Calculated properties

When NiPS (P2_13, No. 198) is calculated with r²SCAN, the share of sunlight that a flat surface absorbs is 52 %, the transmittance of daylight through a film 200 nm thick is 0.0 %, the reflectance at 633 nm is 40 %, the plasmonic quality −ε1/ε2 at 633 nm is 0.00 and the contrast of the reflectance between polarisations at 633 nm is 0 points.

We ran r²SCAN+rVV10 on SrSnP (P4/nmm) and found that its share of sunlight that a flat surface absorbs is 55 %, its plasmonic quality −ε1/ε2 at 633 nm is 0.00, its reflectance at 633 nm is 40 %, its transmittance of daylight through a film 10 nm thick is 42 %, its contrast of the reflectance between polarisations at 633 nm is 2 points and its ratio of the second-greatest to the greatest of the three principal plasma energies is 1.

When BaIrIn4 (Pmma, No. 51) is calculated with r²SCAN, the share of sunlight that a flat surface absorbs is 43 %, the plasmonic quality −ε1/ε2 at 633 nm is 0.16, the reflectance at 633 nm is 61 %, the transmittance of daylight through a film 10 nm thick is 20 % and the contrast of the reflectance between polarisations at 633 nm is 14 points.

When Ca2GaSiC6 (P-6m2, No. 187) is calculated with r²SCAN, the share of sunlight that a flat surface absorbs is 47 %, the plasmonic quality −ε1/ε2 at 800 nm is 0.84, the reflectance at 800 nm is 60 %, the transmittance of daylight through a film 10 nm thick is 53 % and the contrast of the reflectance between polarisations at 800 nm is 36 points.

We ran r²SCAN on Nb5Pd4As4 (I4/m, No. 87) and found that its share of sunlight that a flat surface absorbs is 44 %, its plasmonic quality −ε1/ε2 at 633 nm is 0.00, its reflectance at 633 nm is 50 %, its transmittance of daylight through a film 10 nm thick is 22 %, its contrast of the reflectance between polarisations at 633 nm is 2 points and its ratio of the second-greatest to the greatest of the three principal plasma energies is 0.88.

When BaCu2Sb2 (I4/mmm, No. 139) is calculated with r²SCAN+rVV10, the share of sunlight that a flat surface absorbs is 51 %, the plasmonic quality −ε1/ε2 at 532 nm is 0.00, the reflectance at 532 nm is 50 %, the transmittance of daylight through a film 10 nm thick is 31 % and the contrast of the reflectance between polarisations at 532 nm is 17 points.

When KIn2Sn2 (I4/mmm, No. 139) is calculated with r²SCAN, the share of sunlight that a flat surface absorbs is 43 %, the plasmonic quality −ε1/ε2 at 555 nm is 0.18, the reflectance at 555 nm is 63 %, the transmittance of daylight through a film 10 nm thick is 18 %, the contrast of the reflectance between polarisations at 555 nm is 10 points and the ratio of the second-greatest to the greatest of the three principal plasma energies is 1.

We ran r²SCAN on Ba4Nb7O15 (P4/mmm, No. 123) and found that its share of sunlight that a flat surface absorbs is 62 %, its transmittance of daylight through a film 200 nm thick is 1 % and its ratio of the second-greatest to the greatest of the three principal plasma energies is 1.

We ran r²SCAN+rVV10 on TaCoSi (Pnma, No. 62) and found that its share of sunlight that a flat surface absorbs is 45 %, its plasmonic quality −ε1/ε2 at 633 nm is 0.00, its reflectance at 633 nm is 52 %, its transmittance of daylight through a film 10 nm thick is 20 %, its contrast of the reflectance between polarisations at 633 nm is 8 points and its ratio of the second-greatest to the greatest of the three principal plasma energies is 0.84.

When Au2InAl2 (I4/mmm) is calculated with r²SCAN, the share of sunlight that a flat surface absorbs is 20 %, the plasmonic quality −ε1/ε2 at 633 nm is 1.19, the reflectance at 633 nm is 79 %, the transmittance of daylight through a film 10 nm thick is 21 %, the contrast of the reflectance between polarisations at 633 nm is 12 points and the ratio of the second-greatest to the greatest of the three principal plasma energies is 1.

When SrCdSn (Pnma) is calculated with r²SCAN, the share of sunlight that a flat surface absorbs is 47 %, the plasmonic quality −ε1/ε2 at 300 nm is 0.75, the reflectance at 300 nm is 57 % and the transmittance of daylight through a film 10 nm thick is 14 %.

We ran r²SCAN on Th3CTe (Cmcm) and found that its share of sunlight that a flat surface absorbs is 44 %, its plasmonic quality −ε1/ε2 at 633 nm is 0.22, its reflectance at 633 nm is 53 % and its share of daylight that a film 10 nm thick passes is 34 %.

When Pd5GaAs (P4/mmm, No. 123) is calculated with r²SCAN, the share of sunlight that a flat surface absorbs is 36 %, the plasmonic quality −ε1/ε2 at 633 nm is 0.30, the reflectance at 633 nm is 67 %, the transmittance of daylight through a film 10 nm thick is 18 %, the contrast of the reflectance between polarisations at 633 nm is 1 points and the ratio of the second-greatest to the greatest of the three principal plasma energies is 0.89.

When Na2Hg3PbBi4 (P4/mmm, No. 123) is calculated with r²SCAN+rVV10, the share of sunlight that a flat surface absorbs is 27 %, the plasmonic quality −ε1/ε2 at 633 nm is 0.91, the reflectance at 633 nm is 69 %, the transmittance of daylight through a film 10 nm thick is 24 %, the contrast of the reflectance between polarisations at 633 nm is 34 points and the ratio of the second-greatest to the greatest of the three principal plasma energies is 1.

When Heusler YPd2In is calculated with r²SCAN, the share of sunlight that a flat surface absorbs is 33 %, the plasmonic quality −ε1/ε2 at 633 nm is 1.46, the reflectance at 633 nm is 69 % and the transmittance of daylight through a film 10 nm thick is 62 %.

When Pd3Po2 (R32, No. 155) is calculated with r²SCAN, the share of sunlight that a flat surface absorbs is 40 %, the plasmonic quality −ε1/ε2 at 633 nm is 0.40, the reflectance at 633 nm is 62 % and the transmittance of daylight through a film 10 nm thick is 32 %.

We ran r²SCAN on ThTe4 (P4/nmm, No. 129) and found that its share of sunlight that a flat surface absorbs is 42 %, its plasmonic quality −ε1/ε2 at 633 nm is 0.13, its reflectance at 633 nm is 54 % and its transmittance of daylight through a film 10 nm thick is 47 %.

We ran r²SCAN on TaNiP (Pnma, No. 62) and found that its share of sunlight that a flat surface absorbs is 46 %, its plasmonic quality −ε1/ε2 at 633 nm is 0.00, its reflectance at 633 nm is 49 %, its transmittance of daylight through a film 10 nm thick is 25 %, its contrast of the reflectance between polarisations at 633 nm is 2 points and its ratio of the second-greatest to the greatest of the three principal plasma energies is 0.98.

We ran r²SCAN on MgInSn4 (Pmmm, No. 47) and found that its share of sunlight that a flat surface absorbs is 16 %, its plasmonic quality −ε1/ε2 at 250 nm is 4.26, its reflectance at 250 nm is 86 % and its transmittance of daylight through a film 10 nm thick is 11 %.

We ran r²SCAN on BaPb3Sn2 (P-3m1) and found that its share of sunlight that a flat surface absorbs is 30 %, its plasmonic quality −ε1/ε2 at 800 nm is 0.28, its reflectance at 800 nm is 66 %, its transmittance of daylight through a film 10 nm thick is 17 % and its contrast of the reflectance between polarisations at 800 nm is 18 points.

When CaGaSi (P-6m2, No. 187) is calculated with r²SCAN, the share of sunlight that a flat surface absorbs is 54 %, the plasmonic quality −ε1/ε2 at 555 nm is 0.00, the reflectance at 555 nm is 35 %, the transmittance of daylight through a film 10 nm thick is 43 %, the contrast of the reflectance between polarisations at 555 nm is 20 points and the ratio of the second-greatest to the greatest of the three principal plasma energies is 1.

When ScPt2Si (Cmcm) is calculated with r²SCAN+rVV10, the share of sunlight that a flat surface absorbs is 52 %, the plasmonic quality −ε1/ε2 at 633 nm is 0.00, the reflectance at 633 nm is 47 % and the contrast of the reflectance between polarisations at 633 nm is 12 points.

When Sc2RhBr2 (P-3m1) is calculated with r²SCAN+rVV10, the share of sunlight that a flat surface absorbs is 63 %, the plasmonic quality −ε1/ε2 at 633 nm is 0.00, the reflectance at 633 nm is 28 % and the contrast of the reflectance between polarisations at 633 nm is 12 points.

When BaBiPoTe2 (P4/nmm, No. 129) is calculated with r²SCAN, the share of sunlight that a flat surface absorbs is 35 %, the plasmonic quality −ε1/ε2 at 633 nm is 0.97, the reflectance at 633 nm is 67 % and the transmittance of daylight through a film 10 nm thick is 69 %.